DFT results

LDA predicts that Al3P2N (space group #156) has a bulk modulus K of 107 GPa.